Crystal  Space group  Case  Method  Result
FePtNi  P4mm  neutral iron-on-platinum antisite (next to 5 Ni and 8 Pt), 24-atom simulation cell  r²SCAN  D(E) averaged from about 0.4 eV below to about 0.4 eV above EF 0.811 states/eV per atom; spin polarization near the Fermi level -63.05 %; total spin magnetic moment of the cell 35.31 μB; largest on-site spin moment 3.405 μB
CoPdSb2  P-3m1  neutral cobalt-on-antimony antisite, 36-atom simulation cell  GGA-PBEsol  D(E) averaged from about 0.4 eV below to about 0.4 eV above EF 0.659 states/eV per atom; spin polarization near the Fermi level -10.04 %; total spin magnetic moment of the cell 2.8 μB; largest on-site spin moment 1.901 μB
Mg4Ag3Ge  R-3m  neutral germanium vacancy, 32-atom simulation cell  DFT-LDA  D(E) averaged from about 0.4 eV below to about 0.4 eV above EF 0.306 states/eV per atom
LaAu3In4  P4/mmm  -  optPBE-vdW  D(E) averaged from about 0.4 eV below to about 0.4 eV above EF 0.451 states/eV per atom
B20 NiSi  -  -  LAK  D(E) averaged from about 0.4 eV below to about 0.4 eV above EF 0.319 states/eV per atom
Ti4MoNi  P4/mmm  neutral molybdenum-on-titanium antisite (next to 4 Mo, 1 Ni and 9 Ti), 24-atom simulation cell  r²SCAN  D(E) averaged from about 0.4 eV below to about 0.4 eV above EF 1.231 states/eV per atom
ordered HfTa1.5Nb1.5C4  C2/m  manganese atom occupying a hafnium lattice site, site fraction 1/4  r2SCAN+rVV10  D(E) averaged from about 0.4 eV below to about 0.4 eV above EF 0.350 states/eV per atom; spin polarization near the Fermi level 14.44 %; total spin magnetic moment of the cell 3.713 μB; largest on-site spin moment 3.525 μB
ZrTi4N2  R-3m  -  GGA-PBEsol  D(E) averaged from about 0.4 eV below to about 0.4 eV above EF 0.900 states/eV per atom
Mg2Sc3Hf  P4/mmm  -  HSE  D(E) averaged from about 0.4 eV below to about 0.4 eV above EF 0.682 states/eV per atom
Y2ScCu3  P4/mmm  neutral Y vacancy, 24-atom cell  GGA-PBEsol  D(E) averaged from about 0.4 eV below to about 0.4 eV above EF 0.791 states/eV per atom
HfZr2MoC4  R3m  neutral Hf-on-Zr antisite (site 1 of 2), 32-atom cell  r2SCAN-L  D(E) averaged from about 0.4 eV below to about 0.4 eV above EF 0.250 states/eV per atom
Mg5Ag6Al  C2/m  tin atom occupying a magnesium lattice site (site 3 of 3), site fraction 1/10  GGA-PBEsol  D(E) averaged from about 0.4 eV below to about 0.4 eV above EF 0.255 states/eV per atom
Zr5TaZn4  P4/mmm  neutral zinc vacancy (next to 1 Ta, 5 Zn and 8 Zr), 40-atom simulation cell  r²SCAN  D(E) averaged from about 0.4 eV below to about 0.4 eV above EF 0.751 states/eV per atom
famatinite Cu3SbS4  I-42m  -  vdW-DF3-opt2  D(E) averaged from about 0.4 eV below to about 0.4 eV above EF 0.294 states/eV per atom
SrCa2YPt  P4/mmm  -  HSE  D(E) averaged from about 0.4 eV below to about 0.4 eV above EF 0.664 states/eV per atom
WMoC  P-3m1  neutral tungsten vacancy, 24-atom simulation cell  HSE  D(E) averaged from about 0.4 eV below to about 0.4 eV above EF 0.385 states/eV per atom
WTiMo2Se8  Cm  antimony atom occupying a selenium lattice site (site 4 of 8), site fraction 1/16  vdW-DF3-opt1  D(E) averaged from about 0.4 eV below to about 0.4 eV above EF 0.358 states/eV per atom
Sb3Te4  Cmmm  -  r²SCAN  D(E) averaged from about 0.4 eV below to about 0.4 eV above EF 0.362 states/eV per atom
TiTa3Mn8  P3m1  -  r²SCAN  D(E) averaged from about 0.4 eV below to about 0.4 eV above EF 0.835 states/eV per atom; spin polarization near the Fermi level 30.38 %; largest on-site spin moment 1.490 μB
Cu6InSi  Pmm2  neutral Si-on-Cu antisite (site 4 of 4), 32-atom cell  GGA-PBEsol  D(E) averaged from about 0.4 eV below to about 0.4 eV above EF 0.258 states/eV per atom
CeNiBi  F-43m  -  HLE17  D(E) averaged from about 0.4 eV below to about 0.4 eV above EF 1.444 states/eV per atom; spin polarization near the Fermi level 76.68 %; largest on-site spin moment 1.195 μB
CsCl-type RuSi  -  -  SCAN  D(E) averaged from about 0.4 eV below to about 0.4 eV above EF 0.125 states/eV per atom
Ca2Pt2GaSn3  Cm  -  optB88-vdW  D(E) averaged from about 0.4 eV below to about 0.4 eV above EF 0.349 states/eV per atom
Mo3Al2C  P4132  Si substituting for Al, 1 in 8  GGA-PBEsol  D(E) averaged from about 0.4 eV below to about 0.4 eV above EF 0.624 states/eV per atom